Simulation summary

When Si-Ti-O-N glass (cation ratio Si:Ti = 94:6, N/(N+O) = 0.33) is calculated with a learned potential, the volumetric mass density is 2.630 g/cm3, the total atom concentration is 77.365 atoms/nm³ and the average cation coordination number is 4.023. We ran r²SCAN+rVV10 on amorphous Sb12In9Ge8Se71 (remark: a learned potential made the glass) and found that its volumetric mass density is 4.796 g/cm3, its E is 19.135 GPa, its mean coordination is 2.720, its average distance between bonded atoms is 2.549 Å and its energy of formation ΔE_f is -0.207 eV atom⁻¹. When Si0.4Ge0.28W0.24Ti0.08Ox glass is calculated with r²SCAN+rVV10 (remark: a learned potential made the glass), the density d is 3.62 g/cm3. When SiAlNaOx glass (Si:Al:Na = 77:15:8) is calculated with r²SCAN+rVV10 (remark: a learned potential made the glass), the volumetric mass density is 2.305 g/cm3, the E is 63.312 GPa, the average cation coordination number is 4.162, the average distance between bonded atoms is 1.735 Å and the energy of formation ΔE_f is -2.959 eV atom⁻¹. We ran r²SCAN+rVV10 on germanium-silicon-sulfur glass (50 at.% Ge, 20 at.% Si and 30 at.% S) (remark: a learned potential made the glass) and found that its density d is 3.75 g/cm3. We ran r²SCAN+rVV10 on amorphous Al80Ca20 oxynitride with 5% N (remark: a learned potential made the glass) and found that its density d is 3.02 g/cm3. When Si0.74Zn0.2Ti0.06Ox glass is calculated with r²SCAN+rVV10 (remark: a learned potential made the glass), the volumetric mass density is 2.741 g/cm3, the E is 64.955 GPa, the average cation coordination number is 4.028, the average distance between bonded atoms is 1.708 Å and the energy of formation ΔE_f is -2.766 eV atom⁻¹. We ran r²SCAN+rVV10 on Sb–Se glass (59 at.% Sb and 41 at.% Se) (remark: a learned potential made the glass) and found that its density d is 5.55 g/cm3.